Calculated properties

PBEsol on rescaled r2SCAN geometries run on excess sulfur atom in a-Ti42Si8N50, in one cell, at the most stable site, with nearby atoms Ti 2.35, Ti 2.40, Ti 2.46, Ti 2.48, Si 2.61 Å away, without zero-point energy (remark: not checked against measurements; the glass itself settled at a site, which makes this unsure; a most stable site has a host atom moved to another place, and a lower one may have been missed; a learned potential made the glass) finished: solution energy at the most stable site (per atom, from triplet S2 gas) = -2.88 eV
r2SCAN+rVV10 run on a shorted capacitor of wurtzite Zn0.67Mg0.33O (0001) between Re(0001) electrodes, 8 cation planes thick, ordered alloy with zigzag chains of the rarer cation, hcp Re strained to fit the film, single domain, planes counted from the interface that the polarization points away from (remark: not checked against measurements; an interface reacted) finished: mean cation Bader charge in cation plane 7 = 1.40 e, mean cation Bader charge in cation plane 8 = 1.19 e
RPBE//rev-vdW-DF2 run on the reaction Ti(N(CH3)2)2Cl2* → Ti(N(CH3)2)2Cl* + Cl* on Si-terminated C54-TiSi2(111) precovered with 7.3 CH3 per nm², 1.36 nm² cell (remark: the layer has a lower arrangement that the search missed; the surface itself rearranges; counts from the reactant's rearranged layer; the top may be too high, as its layer is in a higher form than the reactant's; may include a further rebuilding of the surface) finished: energy of the transition state relative to the gas-phase reactant = 2.89 eV
ωB97M-V//ωB97X-D3(BJ) run on gaseous Mn(CF3)(CO)4, name: tetracarbonyl(trifluoromethyl)manganese (remark: not checked against measurements; far from the other functionals) finished: vertical electron affinity = 1.46 eV, adiabatic electron affinity = 2.30 eV
DFT (r2SCAN) run on indium(III) arsenide in No. 216, tensile axis [100], superimposed isotropic tension held at 2 GPa, remaining stresses relaxed, with the hydrostatically expanded crystal as the stress and strain reference finished: shortest In-As distance (among the unstrained crystal's neighbours, at the highest stress) = 2.92 Å, longest In-As distance (among the unstrained crystal's neighbours, at the highest stress) = 2.92 Å
r2SCAN on HSE06 geometries run on IGZO in No. 10, Li-on-Zn substitution next to a Sn-on-Ga substitution, Ga and Zn ordered in rows, charge +1, spin 1/2, about C1 symmetry, nucleus: Ga with 5 O at 1.86 to 2.10 Å, 1.98 Å from the atom with the most spin (remark: the isotropic part lacks core polarization; in a test radical the isotropic part was over 25% off the all-electron value) finished: isotropic ⁶⁹Ga hyperfine coupling a = -64.2 MHz, axial ⁶⁹Ga hyperfine coupling b (A∥ = a + 2b) = -1.24 MHz
HSE06 ΔSCF on r2SCAN+rVV10 geometries run on clean β-Si3N4(0001) surface, C atom (bonded to 3 H and C; 2.0 Å above the adsorbate-free surface's top heavy atom; one of 7 alike) of intact adsorbed Ti(OiPr)4, surface coverage 0.67 nm⁻² (remark: its lab check passed, but had no case like this; the surface is metastable, as it has a lower form) finished: core-level C 1s binding energy (from the vacuum level of the adsorbate-free surface, calibrated to one measured line) = 290.53 eV
RPBE//rev-vdW-DF2 run on reaction 2 WOCl4(g) + 3/2 Si2H6(g) → W(s) + WO2Cl2(g) + 3 SiCl2(g) + 9/2 H2(g) (remark: this method missed its lab check, putting depositions too far uphill) finished: electronic reaction energy = 1.02 eV, reaction free energy with each gas at 1 bar (200 °C) = -2.47 eV, reaction free energy with each gas at 1 bar (300 °C) = -3.12 eV, reaction free energy with each gas at 1 bar (400 °C) = -3.78 eV
transition-state theory on ωB97M-V//r2SCAN+rVV10 run on hydroxylated α-Al2O3(0001), with 15.3 bridging OH per nm², reaction O-WCl4* + H2O → O-WCl3(OH)* + HCl (co-reactant's ligand exchange; following O-H* + WCl5 → O-WCl4* + HCl; the grafted W is bonded to one O of the surface), 1.37 nm² cell (remark: r2SCAN+rVV10 missed its lab check on barriers) finished: log10 of the rate constant of crossing the barrier in s⁻¹ (from the adsorbed state, 300 °C) = 3.8, log10 of the rate constant of crossing the barrier in s⁻¹ (from the adsorbed state, 400 °C) = 5.1
ωB97X-D3(BJ) run on gas-phase ligand exchange MoH2(EtCp)2 + AlH3 → MoH3(EtCp) + AlH2(EtCp) finished: Mo-C distance (reacting bond in the first reactant) = 2.22 Å, Mo-C Mayer bond order (reacting bond in the first reactant) = 2.37, Hirshfeld charge on the Mo in the first reactant = 0.35 e, Al-H distance (reacting bond in the second reactant) = 1.59 Å, Al-H Mayer bond order (reacting bond in the second reactant) = 0.95, Hirshfeld charge on the Al in the second reactant = 0.49 e
r2SCAN on r2SCAN+rVV10 geometries run on La2O3(0001) (hexagonal, hydroxylated, 10.0 OH/nm²), C atom (in C12H29N3Ta; bonded to N and 3 C) of the adsorbed product of the step O-H* + Ta(NtBu)(NEt2)3 → O-Ta(NtBu)(NEt2)2* + HNEt2, surface coverage 0.83 nm⁻² (remark: one of several forms of this termination; the surface is metastable, as it has a lower form; the product may have lower forms; a little less sure, as it converged slowly) finished: Bader charge of C (with the core hole, counting its charge) = -0.61 e, adsorbate's gain of Bader electrons with the core hole (which overstates the charge transfer) = 0.15
HISS run on baddeleyite (zirconium oxide), Bi-on-Zr substitution, spin magnetic moments of 1 and 0 μB in charge states 0 and -1, respectively (remark: one charge is never the lowest (negative U); such values missed their lab check) finished: emission width at 0 K (electron capture at charge 0) = 0.63 eV
r2SCAN+rVV10 run on Wulff shape of antipolar orthorhombic (Pbca) HfO2, long axis a, with water at a chemical potential of -1.0 eV from a free molecule's energy at 0 K, built from the faces (001), (010), (011), (100), (201), (210), (211) (remark: not checked against measurements) finished: area share of the (210) faces = 29 %
r2SCAN on r2SCAN+rVV10 geometries run on α-cristobalite SiO2(101) with 4.9 single silanols per nm², intact adsorbed bis(N,N'-diisopropylacetamidinato)magnesium, coverage 0.61 per nm² (remark: at best metastable, as a reacted form is lower) finished: shift of the vacuum level by the adsorbate (relative to the adsorbate-free surface) = -0.63 eV
r2SCAN+rVV10 run on lithium and hafnium co-doped GaN, rocksalt phase, at 4.17% and 8.33% of the cation sites, respectively, fully relaxed, single Ga42Hf4Li2N48 SQS finished: volume per cation site = 19.23 Å³
PBEsol on HSE06 geometries run on hafnon (hafnium orthosilicate), Ti-on-Hf substitution next to the O vacancy, charge -2, spin 1, about Cs symmetry, nucleus: O with 1 Si at 1.58 Å and 1 Hf at 1.99 Å, 2.89 Å from the atom with the most spin finished: isotropic ¹⁷O hyperfine coupling a = -4.24 MHz, axial ¹⁷O hyperfine coupling b (A∥ = a + 2b) = -0.84 MHz, quadrupole coupling eQVzz/h of ¹⁷O = -3.28 MHz, net spin on the atom (in its Voronoi cell) = 0.014 electrons